| crystal | system | functional | remark | shift in bulk-based ionization potential from the bare-slab value (averaged over both surfaces) [eV] |
|---|---|---|---|---|
| unsupported (010) nanosheet comprising 2 cationic layers of orthorhombic Pca21-HfO₂ | polar axis ∥ c, double-sided H₂O adsorption at 2 per 26 Å² per face | r2SCAN+rVV10 | not checked against measurements; the bare film is only metastable; sensitive to the arrangement of H | -0.48 |
| antipolar o-Hf₀.₅Zr₀.₅O₂ (100) film (Pbca, freestanding, 6 cation layers thick) | indices in the a, b, c = 10.0, 5.2, 5.1 Å setting, Hf/Zr alternating plane by plane, after adsorption of 2 H₂O per side per 27 Å² cell | r2SCAN+rVV10 | not checked against measurements; the bare film is only metastable; sensitive to the arrangement of H | -0.50 |